First-principles data

## Ti5MoCo4 in P4/mmm
DFT-HSE06 results
calculated energy band gap: 0.00 eV

## Ca2PCl in R-3m
DFT (LDA) results
elastic constant C13: 26.50 GPa
elastic constant C33: 61.66 GPa
elastic constant C44: 27.13 GPa
Hill-averaged Poisson ratio: 0.242
speed of sound (longitudinal, polycrystalline): 5.555 km/s
aggregate shear-wave velocity VS: 3.239 km/s

## Ca2MgO3 in P-3m1
r²SCAN+D4 results
remark: without LO-TO splitting
highest phonon wavenumber at q = 0 (without LO–TO splitting): 574 1/cm

## RbCdSb in P63/mmc
DFT-HSE06 results
E_f: -0.46 eV/atom

## VPt3 in Pm-3m, -3% uniaxial strain along [001]
PBEsol+DMFT results
max. long-lived d moment (PM state): 1.337 Bohr magnetons
highest instantaneous on-site magnetic moment of the d electrons: 2.205 Bohr magnetons
QP mass enhancement: 2.063

## K2NaIrH6 in Fm-3m, -1.6% biaxial strain parallel to (110)
DSH results
calculated energy band gap: 5.95 eV

## Pd2Cu2Zn in I4/mmm
DFT-HSE06 results
elastic constant C33: 160.6 GPa
elastic constant C44: 85.16 GPa
Hill-averaged Poisson ratio: 0.343
speed of sound (longitudinal, polycrystalline): 4.582 km/s
aggregate shear-wave velocity VS: 2.238 km/s
elastic Debye temperature θD: 314.8 K

## BiSnSbTe4 in R3m
DD-PBE0 results
calculated energy band gap: 0.44 eV